First-principles data

Experiment gives bulk TiB (Pnma) a band gap of 0 eV (a metal, no gap). Within DFT (LDA), B27-titanium monoboride (001) (thickness t = 4.5 Å) is found to have a calculated electronic band gap of 0.00 eV.
Pb$_4$Se$_3$S (space group Pm-3m, #221) was studied in HSE06@PBE, where its calculated electronic band gap equals 0.68 eV.
Ca$_2$SbCl (11-20) (space group P3m1, #156) (thickness t = 6.9 Å) was studied in HSE06@PBE, where its calculated electronic band gap equals 1.65 eV.
ordered Rb$_{0.5}$K$_{1.5}$SeBr$_6$ (space group P$\bar{4}$m2, no. 115) was studied in DFT (PBE), where its calculated electronic band gap equals 1.69 eV.
Experimentally, KCl (Fm-3m) has a band gap of 8.4 eV (rocksalt). Within hybrid DFT (HSE06), rock-salt potassium chloride is found to have a calculated electronic band gap of 6.42 eV.
Within PW91, L12 Fe$_3$Pt (space group Pm-3m, #221) is found to have a calculated electronic band gap of 0.00 eV.
Within DFT (PBE), TiFeS$_2$ (10-10) (space group P-3m1, #164) (thickness t = 8.7 Å) is found to have a calculated electronic band gap of 0.00 eV.
Within rev-vdW-DF2, ordered PbGeS$_{0.5}$Se$_{0.5}$Te (space group Pmm2, no. 25) is found to have a calculated electronic band gap of 0.23 eV.